Calculations on neutral interstitial tin (Sn_i) in zincblende SnGe (32-atom cell, Sn-rich growth conditions) with PET-MAD-S 1.6 (machine-learned potential) yield a ΔE_f of 2.76 eV.
Calculations on a (11-20) slab of AlInN2 (space group P3m1) (6.7 Å slab) with PET-MAD-S 1.6 (machine-learned potential) yield an E_surf of 1.56 J/m2.
With DFT (r2SCAN), we obtain for a two-dimensional crystal of BiSbSeTe2 an electron affinity of 4.42 eV.
With DFT (PBEsol), we obtain for D019 AlMg3 (remark: doubtful) a D(E) averaged from about 0.4 eV below to about 0.4 eV above E_F of 0.445 states/eV per atom and a mixing energy relative to Mg and Al in the P63/mmc structure of 7.398 meV/atom.
With DFT-LDA, we obtain for AlAg (space group R-3m) a cell volume per atom of 15.8 Å³ per atom.
Calculations on a (1 1 1) slab of CeB6 (space group Pm-3m) (4.7 Å slab) with PET-OMat-S (machine-learned potential) yield an E_surf of 1.58 J/m2.
With DFT (PBE), we obtain for a (1 0 0) slab of Ti5WC6 (space group C2/m) (19.2 Å slab) an electron work function of 4.05 eV.
With DFT (PBEsol), we obtain for S substituting for N in w-BN (space group P63mc) (1 in 36) (remark: doubtful: the moment doesn't fit the electron count, so bands are partly filled on this k-mesh) a net spin magnetization integrated over the cell of 0.778 μ_B and a highest spin magnetic moment among all atomic sites of 0.029 μ_B.
Calculations on a (1 1 0) slab of Al2CuNi (space group P4/mmm) (8.3 Å slab) with DFT (PBE) yield an electron work function of 4.70 eV.
Calculations on neutral antisite selenium on the tin sublattice (SeSn) (next to 4 S, 1 Se and 1 Te) in Sn4S4SeTe3 (space group Cm) (24 atoms per supercell) with DFT (PBE) yield a D(E) averaged from about 0.4 eV below to about 0.4 eV above E_F of 0.227 states/eV per atom.
Calculations on a (1 1 0) slab of Zn2FeNb (space group P4/mmm) (5.8 Å slab) with DFT (PBEsol) yield an E_surf of 2.03 J/m2.
With PET-OMat-S (machine-learned potential), we obtain for Pb substituting for Sn in Zr4CdSnC2 (space group P-6m2) (1 in 4) a substitution energy E_sub of 0.53 eV.
With DFT (PBEsol), we obtain for In4PAs3 (space group Pmm2) a maximum zone-centre phonon frequency ω_max of the modelled cell of 300.9 cm-1.
Calculations on the (001) surface of NaI (space group Fm-3m) (12.8 Å film) with TPSS (remark: doubtful: it includes the strain energy of another functional's geometry) yield an E_surf of 0.07 J/m2.
Calculations on a (0 1 0) slab of Al3Ga (space group C2/m) (14.6 Å slab) with rev-vdW-DF2 (remark: doubtful: it includes the strain energy of another functional's geometry) yield an E_surf of 0.93 J/m2.
With DFT (PBEsol), we obtain for a film, in (001) orientation, of Pd (approximately 10 Å thick, with Ir on the outermost Pd sites) a D(E) averaged from about 0.2 eV below to about 0.2 eV above E_F of 1.650 states/eV per atom.